Pd5Te(110) surface in C2/m by DFT-r2SCAN -> adsorption energy of the undissociated CH4 molecule with the r²SCAN meta-GGA -0.14 eV
NbGaSb in P4/nmm by r2SCAN+rVV10 -> mass density 8.24 g/cm3, energy above the lowest-energy combination of other phases 39 meV atom⁻¹, cohesive energy per atom 4.53 eV atom⁻¹, DOS at the Fermi level 0.43 per eV per atom
Li28Zr17N32 in Cm by DFT-r2SCAN -> formation energy from the elements -1.3 eV atom⁻¹
Heusler TiMnCo2(210) surface by DFT-r2SCAN -> work function φ 4.0 eV